Computed values

C-covered TiN(100) surface with N/Ti termination (atomic C adlayer), 1.07 nm² surface supercell by rev-vdW-DF2 (remark: not checked against measurements; the surface itself rearranges; at best metastable in rev-vdW-DF2) -> average formation energy per adsorbed species at 7.5 per square nanometre, relative to CH4 and H2 in the gas phase 3.38 eV
InGaZnO4 (amorphous, low density, 5.24 g/cm³), Zn atom (bonded to 4 O at 1.89 to 2.02 Å), melt-quench model no. 4, without defects by r2SCAN (remark: such values missed their lab check; a learned potential made the glass; the sign means little, as η is near 1) -> ⁶⁷Zn NMR quadrupolar coupling parameter C_Q 20.0 MHz, asymmetry parameter η of the electric field gradient tensor 0.96
3C-carborundum (space group #216), Sc(Si), charge state -1, free-carrier scattering neglected, defect concentration 1 × 10²⁰ cm⁻³ by r2SCAN + T-matrix and Boltzmann transport (remark: this method missed its lab check on dopants that give free carriers; may not be converged in the phonon mesh) -> κ_lat at 300 K with the defects modeled as pure mass disorder 385 W/mK
Ca3Rh8B6 (space group #69), r2SCAN-optimized geometry with lattice parameters a < b < c by PBEsol + Boltzmann transport with a constant mean free path (remark: the same calculation in r2SCAN missed its lab check) -> ordinary low-field Hall coefficient RH for B ∥ a at 295 K (negative for electrons) 7.39 ×10⁻¹⁰ m³/C, ordinary low-field Hall coefficient RH for B ∥ b at 295 K (negative for electrons) 1.50 ×10⁻¹⁰ m³/C, low-field ordinary RH (295 K, H ∥ c) 1.38 ×10⁻¹⁰ m³/C, direction-averaged ordinary low-field Hall coefficient RH at 295 K (negative for electrons) 3.42 ×10⁻¹⁰ m³/C
tungsten silicide, [1-10] step on the (110) surface, C11b structure, unreconstructed, one layer high, from the vicinal (3 3 -2) surface with terraces 11.7 Å wide, lowest-energy edge termination in PBEsol at midway chemical potentials, whose least coordinated atom is Si with 5 neighbours, with 1 more Si atom per period than the crystal and its terraces would have, for the Si atom with 5 neighbours within 3.13 Å by PBEsol -> z − z_bulk (z along the outward normal of the vicinal surface) -0.20 Å, mean bond-length relaxation (d − d_bulk)/d_bulk -1.6 %
bixbyite diindium trioxide, Ga(In)–O(i) center, charge +2, C1 symmetry, local vibrational mode: the 2nd highest of 2, an asymmetric O-O-O stretch by r2SCAN (remark: its lab check passed, but had no case like this) -> harmonic ¹⁶O → ¹⁸O isotope shift for the defect O atom -15.1 1/cm
TiNiAs (space group #62), r²SCAN meta-GGA geometry, axes labelled c, a, b from longest to shortest by r2SCAN with spin–orbit coupling -> mean Fermi velocity vF 1.97 ×10⁵ m/s
La-doped polar orthorhombic Hf0.5Zr0.5O2 (Pca2₁) with La on 6.25% of cation sites and charge-compensating vacancies on 1.56% of O sites, (111) film, εxx = εyy = -2%, single SQS cell (Hf15Zr15La2O63) by r2SCAN+rVV10 (remark: not checked against measurements) -> theoretical band gap (counting any defect levels) 4.02 eV
bare (0001) face of ruthenium, (cyclopentadienyl)tris(dimethylamido)hafnium adsorbed on a full inhibitor layer of trimethoxy(propyl)silane (bound by Si(nPr)(OMe)3 → SiC6H15O3* + ½ H2; 1.9 per nm²), surface cell area 1.57 nm², p = 10 Pa by transition-state theory on r2SCAN+rVV10 (remark: not checked against measurements; with estimated vibrations) -> log10 of the fractional coverage of physisorbed or chemisorbed intact molecules in equilibrium with the gas at 250 °C, not counting reactions -8.5
a-MoO3 surface (4.1 OH nm⁻²) representing the native oxide of molybdenum, HfCl4 adsorbed on a full inhibitor layer of aniline (bound by aniline + OH* → C6H6N* + H2O; 2.7 per nm²), 1.46 nm² surface unit cell by transition-state theory on r2SCAN+rVV10 (remark: not checked against measurements; one patch of a glass that a learned potential made; with estimated vibrations) -> kB T² d ln k_des/dT for molecular desorption at 250 °C 1.19 eV, log10 of the frequency factor for molecular desorption in s⁻¹ at 250 °C 17.8, log10 of the rate coefficient for molecular desorption in s⁻¹ at 150 °C 3.6, log10 of the rate coefficient for molecular desorption in s⁻¹ at 250 °C 6.3, log10 of the rate coefficient for molecular desorption in s⁻¹ at 350 °C 8.2
diamond cubic Si (space group Fd-3m), Sb on Si's site next to interstitial N, charge +2, Cs symmetry by r2SCAN -> ⟨d(N–Si)⟩ (defect N, 2 neighbors, 64-site cell, 1 k-point) 1.721 Å, net spin magnetic moment 0 Bohr magnetons
β-trisilicon tetranitride, Ir(Si), N↑ − N↓ equivalent to 1 μB at q = -4 and 0 μB at q = -5 by r2SCAN (remark: an unsure charge correction; such barriers missed their lab check, and real ones can be far lower) -> classical electron trapping barrier from configuration-coordinate potential energy curves, defect charge -4 before capture 0.11 eV, Marcus electron-capture barrier, q = -4 0.10 eV
amorphous SiO2 with 4.1 OH per nm², reaction O-[C3H9Si]* + WCl5 → O-WCl4* + [C3H9Si]Cl at a full inhibitor layer of (dimethylamino)trimethylsilane (bound by SiMe3(NMe2) + H* → SiC3H9* + C2H7N; 2.8 per nm²), less one molecule per cell,, 1.45 nm² cell by HSE06-D3(BJ)//r2SCAN+rVV10 (remark: not checked against measurements; one patch of a glass that a learned potential made; the slab has a lower form) -> energy change of reaction from isolated reactants to adsorbed products -0.64 eV, energy of the separated products relative to the separated reactants -0.22 eV
pair of neutral B and Rh atoms in vacuum, lowest-energy electronic solution found, head-on encounter, energy as ECM by scalar-relativistic CCSD(T) (remark: not checked against measurements) -> r_min at 1000 eV 0.3823 Å, r_min at 3000 eV 0.2429 Å
In-Ga-O in the amorphous phase (In:Ga at. ratio 1:1), O atom (bonded to 2 In and 1 Ga; 3.20 Å from the defect) (the lower in coupling of 2 such) at an O vacancy (charge 0; the missing O was bonded to 2 In and 1 Ga; nearest metals In at 1.6 Å, In at 1.8 Å, Ga at 2.2 Å, Ga at 3.6 Å and Ga at 3.7 Å) by HSE06 on r2SCAN geometries (remark: such values missed their lab check; a learned potential made the glass) -> C_Q (e²qQ/h) of ¹⁷O 5.07 MHz
breakup of a free Sn(SiH3) molecule into atomic tin and SiH3⁻ on electron capture by r2SCAN-D4//ωB97X-D3(BJ) (remark: not checked against measurements; an atom's spin-orbit lowering may be too small) -> thermodynamic energy threshold E_thr at 0 K 0.82 eV